We ran LC-ωPBE-D3(BJ)/SMD//B3LYP-D4 on acetic acid-induced Si–O scission in Si(OSiH₃)₂F-OSiH₃ (a cluster mimicking SiO₂) in aqueous medium (plus 3 explicit H2O, etchant conc. 1 M, proceeding associatively) (remark: this method missed its lab check; the change with temperature is unreliable) and found that its lg(k/s⁻¹) per bond from Eyring theory at 80 °C and c(etchant) = 1 mol/L is -0.7.
We ran r2SCAN on HSE06 geometries on Al on Y's site next to Ca on Y's site in cubic Y2O3 [Ia-3] (charge 0, spin 1/2, on the Y site with 6 O at a mean 2.28 Å and the Y site with 6 O at a mean 2.28 Å, about C1 symmetry, nucleus: Ca with 6 O at 2.33 to 2.55 Å, part of the defect, 2.37 Å from the atom with the most spin) (remark: a lower, rearranged state exists) and found that its calcium-43 NQCC is -4.26 MHz and its ∫(ρ↑ − ρ↓) dV over the atom's Voronoi cell is -0.004 electrons.
When a Cl atom (bonded to B) of intact adsorbed BCl3 on bare, unpassivated (1̄11) surface of the monoclinic polymorph of ZrO₂ (adsorbed at a surface density of 0.75 × 10¹⁴ per cm²) is calculated with PBEsol ΔSCF on r2SCAN+rVV10 geometries (remark: its lab check passed, but had no case like this), the Cl 2p3/2 binding energy (referenced to the vacuum level of the adsorbate-free surface, calibrated to one measured line) is 204.09 eV.
We ran r2SCAN with HSE06 band edges on antimony incorporated on the magnesium sublattice in ordered Mg₀.₅Zn₀.₅O [Pmc2₁] (chemically ordered alloy) (remark: an unsure finite-size correction; such peaks were too low in GaN) and found that its Eem (radiative e⁻ capture, initial charge +3) is 1.10 eV.